- β-N4Si3, magnesium at the silicon position, in the q = -2 charge state: DFT (PBEsol) (remark: its small supercell probably lowers the symmetry) shortest Mg–N distance around Mg (×3) 1.94 Å, force constant k of the Mg–N stretch (3 nearest N atoms) 10.1 eV/Å², d(Mg–N) for the 4th nearest N atom 1.95 Å, Mg–N stretching force constant for the 4th nearest N atom 9.4 eV/Å²